Computed values

| Formula | Symmetry | Functional | Atomic volume [Å³ per atom] |
|---|---|---|---|
| MoFe$_{3}$Si$_{2}$ | P4/mmm, no. 123 | vdW-DF-C09 | 11.1 |
| SnPb$_{3}$S$_{3}$Se | Cm, no. 8 | r2SCAN meta-GGA | 27.0 |